{"compound": "MnGeO4", "space_group": "C2/m", "method": "PBEsol", "hole mass (harmonic mean over directions) [m_e]": 2.254, "largest spin moment on one atom [μB]": 3.072}